Q: What does ωB97X-D3(BJ) give for the gas-phase InCl3 + AlH3 ligand-exchange product complex before dissociation into InHCl2 and AlH2Cl (calculated as a singlet)?
A: The bond order (Mayer) of the additional Cl···Al bonding interaction between the reactants is 0.78 and the Hirshfeld fragment charge (first reactant) is -0.05 e.